AM05 gives Zr2NiP (space group Amm2, #38) a formation energy of -1.07 eV/atom.

vdW-DF-C09 gives Pd3In2 (space group I4/mmm, #139) (remark: doubtful: it includes the strain energy of another functional's geometry) a formation energy of -0.45 eV/atom.